{"formula": "Si: silicon with 1 Cu and 1 Li added, in charge state +1, structure 77b141", "xc": "r²SCAN", "energy referenced to the starting point [eV]": -3.01}